First-principles data

Q: What does HSE give for interstitial H near the interface of Al2O3 on 4H-SiC(0001) (0.4 Å into the amorphous Al2O3 from interface 2, the C face, (000-1), of 4H-SiC against Al2O3, bonded to 1 C at charge +1, bonded to 1 C at charge -1) (remark: one site in one model; one charge is only metastable; includes a wider rearrangement of the stack; the H stays a proton, with its electrons on the stack's own atoms; this method missed its lab check)?
A: The transition level above valence band of 4H-SiC (0/-1) is -1.43 eV, the transition level below conduction band of 4H-SiC (0/-1) is 4.56 eV, the transition level above valence band of amorphous Al2O3 (0/-1) is 0.98 eV and the transition level below conduction band of amorphous Al2O3 (0/-1) is 4.46 eV.

Q: What does TASK give for a C dangling bond (backed by three Si, a C adatom over a second-layer C) with added SH near the interface of SiO2 on the polar faces of 4H-SiC (0.4 Å inside the amorphous SiO2 layer from interface 1, which it forms with the Si face ((0001)) of 4H-SiC) (remark: one site in one model; a lower structure may be missing; the passivant also bonds to other atoms; the defect moves or rebonds away from this site; a nearby site is lower; a lower state of another sort isn't counted; its depth differs with its charge; the same calculation in HSE06 missed its lab check)?
A: The transition level above valence band of 4H-SiC (+1/0) is 1.88 eV.